First-principles data

Crystal; Functional; Distance to the closest Ru atom at the energetically most favorable site [Å]; Height h at the preferred adsorption site, above the top atom of the clean surface [Å]; Bader charge at the lowest-energy site [e]; Adatom spin moment magnitude (Hirshfeld) at the preferred adsorption site [μ_B]; ΔE_hcp-fcc [eV]
lone Mo atom adsorbed on Ru(0001) with both in-plane lattice constants expanded by 1.5%; r2SCAN+rVV10; 2.34; 1.67; 0.51; 0.00; -0.516